Calculated properties

| Formula | System | Method | Remark | Gibbs energy of the reactant complex relative to the separated reactants (25 °C) [kJ/mol] | Gibbs energy of the intermediate relative to the separated reactants (adduct, 25 °C) [kJ/mol] | Gibbs energy of the product complex relative to the separated reactants (25 °C) [kJ/mol] |
|---|---|---|---|---|---|---|
| the aqueous cleavage of the Si-H bond of Si(SiH3)3-H (a cluster model of silicon) by F⁻ | no further explicit waters, etchant at 1 mol/L, associative path | PBE0-D3(BJ)/SMD//B3LYP-D4 | this method missed its lab check; with so few waters the separated reactants lie too high, so the etchant seems too reactive | 6.5 | -22.0 | 80.8 |